Compound	Symmetry	System	Functional	Remark	Surface energy per unit area [J/m^2]
Ni$_2$In$_3$	P$\bar{3}$m1	(0001) surface plane, t$_{film}$ = 16.1 Å	r2SCAN+SOC	doubtful: it includes the strain energy of another functional's geometry	1.22
WCuAl$_4$	Cmme	(110) surface plane, t$_{film}$ = 9.0 Å	PET-MAD-S 1.6 (machine-learned potential)	-	1.43